DFT results

| formula | space group | case | method | remark | binding energy to the dislocation (positive if they attract, charge 0) [eV] |
|---|---|---|---|---|---|
| cubic carborundum | F-43m | Si on C's site at the Si core of the 90° Shockley partial, Burgers vector 1/6⟨112⟩, line along ⟨110⟩, glide plane (111), core structure: glide set, with the double-period reconstruction, one defect per 12.3 Å of line | dielectric-dependent r2SCAN hybrid on r2SCAN geometries | the same calculation in r2SCAN missed its lab check in Si | 2.40 |